formula, system, theory, remark, transition level above valence band of Si0.75Ge0.25 (+1/0) [eV]
germanium vacancy (V_Ge) near the interface of SiO2 with (001)-oriented Si0.75Ge0.25 biaxially strained to match silicon, "in the Si0.75Ge0.25, 2.1 Å away from interface 1, site bonded to 1 germanium and 3 silicon atoms", HISS, one site in one model; one charge is only metastable; the defect moves or rebonds away from this site; includes a wider rearrangement of the stack; the same calculation in HSE06 missed its lab check, -0.05